We ran MACE-MPA-0 (machine-learned potential) on La2Rh4CoAs3 in P-4m2 and found that its lowest zone-center optical phonon frequency (negative if imaginary) is 65.02 1/cm.

When Pd₂Ni₂GeTa in P4mm, #99 is calculated with HSE06 hybrid DFT, the calculated band gap is 0.00 eV.

When Co₅Ge in P3̄m1, #164 (under 2.5 GPa) is calculated with HSE06 hybrid DFT, the atomic volume is 11.8 Å³ per atom.

When SiI₃At in Pmn2₁, #31 (under 6 GPa) is calculated with r2SCAN+D3(BJ), the calculated band gap is 1.43 eV.

When Sr₄CaHg in P4/mmm, #123 is calculated with r2SCAN meta-GGA, the enthalpy of formation is -0.19 eV per atom.

We ran rev-vdW-DF2 on CrSbBi in C2/m (remark: doubtful: it relaxed to a cell whose proportions differ from the given one's by over 8%) and found that its enthalpy of formation is 0.17 eV per atom.

We ran r2SCAN meta-GGA on AuPF₆ in F4̄3m, #216 (remark: doubtful) and found that its orientationally averaged effective hole mass (harmonic average) is 3.567 m₀.

When Zr₄B₂SbS in P6̄m2, #187 is calculated with WC, the calculated band gap is 0.00 eV.

When C₄H₃N₃ in Pc, #7 (+3% [001] uniaxial strain) is calculated with r2SCAN+D3(BJ), the elastic strain energy is 1.374 meV per atom and the uniaxial stress (tension positive) is 1.338 GPa.

We ran rev-vdW-DF2 on Hf₃SSeTe₄ in P3m1, #156 and found that its density of states within about 0.2 eV of the Fermi energy is 0.246 states/eV per atom.

We ran MACE-MPA-0 (machine-learned potential) on Sr4TiCoO8 in Cmmm and found that its bulk elastic modulus is 94 GPa.

We ran GGA-PBEsol on AgZnGaS3 in Cm and found that its electron effective mass m* is 0.14 m₀.